Si2 Te1 (No. 63), two-dimensional structure, N = 3 layers by DFT (LDA) -> calculated VBM–CBM gap 0.00 eV
potassium hydrosulfide (KHS) (No. 160), (11-20) surface, film 4.9 angstroms in thickness by DFT (LDA) (remark: doubtful: it includes the strain energy of another functional's geometry) -> E_surf 0.27 J m⁻²
Br1 Cl1 Co2 Te2 (No. 25), two-dimensional structure, 1 layer thick by HISS (remark: doubtful: this k-mesh is coarse for a metal) -> work function 7.14 eV
Co1 Ga1 Sn1 (No. 216), zinc-for-gallium substitution (Zn_Ga), 1 out of 8 by DFT (r2SCAN) -> energy of substitution 0.34 eV